Calculated properties

MnCo₂Se₆ (space group #12); DFT-LDA; net spin moment: 0.31 μ_B/atom
V₂Pt₃ (space group #139), substitutional Ir impurity at the Pt site (next to 8 Pt and 4 V), 1-in-15 replacement; DFT (PBEsol); density of states N(E) averaged over approximately EF ± 0.4 eV: 0.793 states/eV per atom
V₃Mo₄(100) slab (space group #139), 6.1 Å thick; HSE06 hybrid DFT (remark: doubtful: it includes the strain energy of another functional's geometry); surface formation energy: 3.49 J m-2
Fe₂PtPdNi₂(101) slab (space group #123), 7.7 Å thick; r2SCAN meta-GGA; mean distance to the closest neighbouring atom: 2.455 Å; separation of the film's two opposite outermost atomic planes: 6.427 Å; minimum interatomic distance: 2.362 Å
tritin tetroxide (space group #14), substitutional Mo impurity at the Sn site (3-fold site), 1-in-12 replacement; r2SCAN+rVV10; total magnetic moment per cell: 2 μB
TiMoAl₂(100) slab (space group #44), 12.2 Å thick; r2SCAN+SOC; density of states N(E) averaged over approximately EF ± 0.2 eV: 0.707 states/eV per atom
indium antimonide, substitutional W impurity at the In site, 1-in-16 replacement; optB88-vdW (remark: doubtful: the moment doesn't fit the electron count, so bands are partly filled on this k-mesh); total magnetic moment per cell: 1.252 μB; maximum atom-resolved spin moment: 0.809 μB
ordered Sn₀.₂₅Ge₀.₇₅C (space group #8); r2SCAN meta-GGA; volume per atom: 17.8 Å³ per atom